Relaxed structures from a DFT study of Hf on Al's site next to interstitial H in AlN (P63mc)

They can include metastable forms, forms that only their symmetry keeps from distorting, and reference structures, such as a clean host or a free molecule. Many lattices were held, and may come from another functional. Learned potentials proposed many of the starting structures, and made any amorphous part.

A supercell with the defect (79 Al, 1 H, 1 Hf and 80 N atoms, charge -1, net moment 1 μB), relaxed in HSE06:
161
Lattice="-12.4285 0 0 6.2142 -5.3817 9.9579 -1.5536 13.4542 0" pbc="T T T"
Al -12.42 1.766 0
Al -9.326 1.779 0.001
Al -10.876 4.469 0.005
Al -12.479 7.148 0.012
Al -9.344 7.191 0
Al -3.038 7.22 0.02
Al -10.911 9.934 0.025
Al -7.792 9.874 0.004
Al -12.422 12.458 0.026
H -12.411 10.746 0.602
N -7.765 -0.902 1.895
N -4.657 -0.899 1.899
N -1.552 -0.893 1.903
N -9.316 1.799 1.904
N -6.213 1.791 1.9
N -3.108 1.793 1.898
N -0.006 1.794 1.904
N -10.873 4.473 1.908
N -7.766 4.483 1.901
N -4.666 4.475 1.903
N -1.554 4.485 1.891
N -9.314 7.17 1.906
N -6.218 7.176 1.901
N -3.123 7.159 1.935
N 0.016 7.165 1.928
N -7.758 9.869 1.905
N -4.658 9.864 1.894
N -10.868 -0.862 1.951
N -10.836 9.847 1.957
N -1.564 9.869 2.077
Al -10.874 0.915 2.496
Al -7.77 0.889 2.477
Al -4.656 0.893 2.482
Al -1.555 0.901 2.494
Al -9.316 3.587 2.488
Al -6.217 3.583 2.485
Al -3.104 3.587 2.479
Al -0.007 3.586 2.483
Al -10.866 6.271 2.486
Al -7.766 6.277 2.484
Al -4.67 6.271 2.483
Al -1.553 6.282 2.49
Al -3.125 8.946 2.528
Al -9.298 8.962 2.502
Al -6.21 8.971 2.485
Al 0.029 8.956 2.547
Al -10.877 11.657 2.503
Al -7.766 11.659 2.488
Al -4.655 11.656 2.49
Al -1.542 11.693 2.538
N -9.323 -1.792 4.404
N -6.209 -1.797 4.389
N -3.105 -1.796 4.395
N -0.003 -1.771 4.432
N -7.771 0.885 4.372
N -4.652 0.89 4.378
N -1.557 0.901 4.398
N 1.549 0.911 4.397
N -9.319 3.59 4.392
N -6.217 3.582 4.389
N -3.103 3.582 4.374
N -0.009 3.585 4.382
N -7.768 6.275 4.39
N -4.664 6.279 4.379
N -1.552 6.274 4.391
N 1.553 6.278 4.381
N -9.308 8.97 4.401
N -6.212 8.972 4.384
N -3.123 8.968 4.421
N 0.011 8.963 4.433
Al -6.213 1.772 4.947
Al -4.65 4.487 4.948
Al -7.765 -0.906 4.974
Al -4.659 -0.9 4.982
Al -1.561 -0.889 4.998
Al 1.558 -0.882 4.992
Al -9.319 1.788 4.965
Al -3.112 1.797 4.985
Al -0.002 1.797 4.988
Al -7.768 4.484 4.982
Al -1.559 4.483 4.979
Al 1.541 4.488 4.956
Al -9.329 7.176 4.964
Al -6.21 7.178 4.966
Al -3.107 7.171 4.972
Al 0.001 7.166 4.986
Al -7.76 9.862 4.987
Al -4.668 9.866 4.997
Al -1.557 9.871 4.973
Al 1.564 9.867 4.989
N -6.214 1.754 6.824
N -4.638 4.497 6.825
N 1.522 4.498 6.84
N -9.347 7.185 6.847
N -6.208 -3.6 6.887
N -3.113 -3.589 6.893
N -0.001 -3.578 6.88
N 3.106 -3.585 6.885
N -7.764 -0.92 6.865
N -4.66 -0.904 6.881
N -1.563 -0.89 6.895
N 1.556 -0.887 6.891
N -3.118 1.798 6.889
N -0.001 1.796 6.89
N 3.11 1.781 6.852
N -7.766 4.478 6.904
N -1.564 4.485 6.876
N -6.208 7.176 6.852
N -3.093 7.186 6.859
N -0.006 7.177 6.882
Al -7.768 0.877 7.444
Al -6.161 3.55 7.363
Al 3.056 3.579 7.412
Al -7.784 6.318 7.424
Al -4.644 6.287 7.438
Al -6.212 -1.805 7.472
Al -3.111 -1.797 7.481
Al 0 -1.785 7.47
Al 3.106 -1.793 7.47
Al -4.67 0.889 7.485
Al -1.561 0.906 7.482
Al 1.563 0.907 7.492
Al -3.119 3.598 7.489
Al -0.013 3.594 7.471
Al -1.557 6.28 7.467
Al 1.546 6.281 7.46
Al -6.212 8.951 7.496
Al -3.104 8.973 7.465
Al -0.004 8.973 7.462
Al 3.103 8.97 7.47
N -6.018 3.452 9.204
N 4.655 0.827 9.321
N 2.924 3.561 9.26
N -4.584 6.329 9.302
N -7.844 6.427 9.274
N -4.651 -4.516 9.391
N -1.541 -4.466 9.368
N 1.546 -4.477 9.367
N 4.636 -4.453 9.369
N -6.208 -1.819 9.372
N -3.105 -1.803 9.378
N 0 -1.781 9.372
N 3.093 -1.797 9.369
N -4.668 0.868 9.384
N -1.562 0.905 9.378
N 1.57 0.907 9.389
N -3.118 3.609 9.385
N -0.046 3.594 9.367
N -1.545 6.286 9.368
N 1.532 6.293 9.363
Al 4.659 -0.925 9.945
Hf 4.769 4.391 9.939
Al 1.496 4.494 9.942
Al -3.088 7.194 9.944
Al 3.073 7.214 9.949
Al 0.001 -3.573 9.954
Al 3.093 -3.577 9.955
Al -1.558 -0.891 9.956
Al 1.555 -0.881 9.957
Al 0.005 1.8 9.954
Al -0.008 7.185 9.955
